- amorphous In-Zn oxide (In:Zn = 5:1), O atom (bonded to 3 In; 4.00 Å from the defect) at an O vacancy holding two H (charge +2; as one H on metal and a hydroxyl; the missing O was bonded to 3 In; nearest metals In at 2.0 Å, In at 2.3 Å, In at 2.7 Å, Zn at 2.8 Å and In at 3.5 Å): LAK on r²SCAN geometries (remark: such values missed their lab check; a learned potential made the glass) ¹⁷O quadrupolar coupling constant C_Q 4.89 MHz
- amorphous In-Ga oxide (In:Ga = 1:2), O atom (bonded to 2 In and 1 Ga; 4.00 Å from the defect) at an O vacancy (charge +2; the missing O was bonded to 2 In and 1 Ga; nearest metals In at 1.6 Å, Ga at 2.6 Å, In at 2.6 Å, Ga at 3.1 Å and Ga at 3.6 Å): LAK on r²SCAN geometries (remark: such values missed their lab check; a learned potential made the glass; includes a lasting rearrangement of the glass) ¹⁷O quadrupolar coupling constant C_Q 3.86 MHz
- amorphous In-Ga-Zn-O (In:Ga:Zn = 4:1:1), O atom (bonded to 4 In; 3.77 Å from the defect) at interstitial H (charge -1; as a hydroxyl; nearest metals Zn at 2.4 Å, In at 2.6 Å, In at 2.7 Å, In at 3.0 Å and In at 3.3 Å): LAK on r²SCAN geometries (remark: such values missed their lab check; a learned potential made the glass; metals trap two of the electrons, and in HSE06 such forms are almost never as stable as charge +1; includes a lasting rearrangement of the glass) ¹⁷O quadrupolar coupling constant C_Q -0.83 MHz
- amorphous In-Ga-Zn-O (In:Ga:Zn = 1:4:1), O atom (bonded to 2 In, 1 Ga and 1 Zn at 1.85 to 2.15 Å), melt-quench model no. 3, without defects: r²SCAN (remark: such values missed their lab check; a learned potential made the glass) ¹⁷O quadrupolar coupling constant C_Q -1.71 MHz, η_Q 0.61
- amorphous In-Ga-Zn oxide (In:Ga:Zn = 1:1:4), O atom (bonded to 2 In and 2 Zn; 2.69 Å from the defect) at interstitial H (charge -1; as H on metal; nearest metals Zn at 1.7 Å, In at 2.0 Å, Zn at 2.8 Å, In at 3.3 Å and Zn at 3.4 Å): LAK on r²SCAN geometries (remark: such values missed their lab check; a learned potential made the glass; usually not the lowest form at this charge) ¹⁷O quadrupolar coupling constant C_Q 2.72 MHz
- non-crystalline Ga-Zn oxide of metal composition Ga:Zn = 2:1, O atom (bonded to 3 Ga; 3.96 Å from the defect) at an O vacancy with one H 4.1 Å away (charge -1; as H on metal; the missing O was bonded to 2 Ga and 1 Zn; the metals nearest to the vacant site are Zn at 1.3 Å, Ga at 1.4 Å, Ga at 2.5 Å, Ga at 3.3 Å and Ga at 3.7 Å): r²SCAN (remark: such values missed their lab check; a learned potential made the glass; metals trap two of the electrons; includes a lasting rearrangement of the glass) ¹⁷O quadrupolar coupling constant C_Q 5.90 MHz, η_Q 0.36
- amorphous In-Ga-Zn oxide (In:Ga:Zn = 2:1:3), O atom (bonded to 3 In and 1 Zn at 2.01 to 2.26 Å), defect-free, quenched sample 3: HSE06 on r²SCAN geometries (remark: such values missed their lab check; a learned potential made the glass) ¹⁷O quadrupolar coupling constant C_Q 2.29 MHz
- non-crystalline Ga₂O₃, O atom (bonded to 3 Ga; 3.91 Å from the defect) at interstitial H (charge -1; as a hydroxyl; nearest metals Ga at 2.4 Å, Ga at 2.4 Å, Ga at 2.5 Å, Ga at 3.0 Å and Ga at 3.2 Å): HSE06 on r²SCAN geometries (remark: such values missed their lab check; a learned potential made the glass; metals trap two of the electrons) ¹⁷O quadrupolar coupling constant C_Q 5.44 MHz
- non-crystalline Ga-Zn oxide of metal composition Ga:Zn = 1:1, O atom (bonded to 2 Ga and 1 Zn; to 3 Ga and 1 Zn without the defect; 3.05 Å from the defect) at an O vacancy (charge 0; the missing O was bonded to 2 Ga and 1 Zn; nearest metals Ga at 1.2 Å, Ga at 1.7 Å, Zn at 2.7 Å, Ga at 3.1 Å and Zn at 3.3 Å): HSE06 on r²SCAN geometries (remark: such values missed their lab check; a learned potential made the glass) ¹⁷O quadrupolar coupling constant C_Q 4.39 MHz
- amorphous In-Zn oxide (In:Zn = 2:1), O atom (bonded to 3 In; 3.64 Å from the defect) at interstitial H (charge +1; as a hydroxyl; nearest metals Zn at 2.4 Å, In at 2.6 Å, In at 2.8 Å, In at 2.8 Å and In at 3.4 Å): LAK on r²SCAN geometries (remark: such values missed their lab check; a learned potential made the glass; includes a lasting rearrangement of the glass) ¹⁷O quadrupolar coupling constant C_Q 4.20 MHz
- amorphous In-Ga-Zn oxide (In:Ga:Zn = 2:3:1), O atom (bonded to 1 In and 2 Ga at 1.86 to 2.12 Å), defect-free, quenched sample 8: r²SCAN (remark: such values missed their lab check; a learned potential made the glass) ¹⁷O quadrupolar coupling constant C_Q 5.81 MHz, η_Q 0.30
- amorphous In-Ga-Zn-O (In:Ga:Zn = 1:2:1), O atom (bonded to 2 Ga and 1 Zn; 2.79 Å from the defect) at interstitial H (charge +1; as a hydroxyl; nearest metals Zn at 2.4 Å, Ga at 2.5 Å, In at 2.7 Å, Zn at 2.8 Å and Zn at 2.9 Å): LAK on r²SCAN geometries (remark: such values missed their lab check; a learned potential made the glass) ¹⁷O quadrupolar coupling constant C_Q 4.08 MHz